{"compound": "TiSiO4", "space_group": "#65", "method": "PBE", "computed band gap [eV]": 1.02}
{"compound": "ordered Mg0.125Zn0.875S0.75Se0.25", "space_group": "#156", "system": "+1.5% biaxial strain in the (0001) plane", "method": "r2SCAN+rVV10", "computed band gap [eV]": 2.10}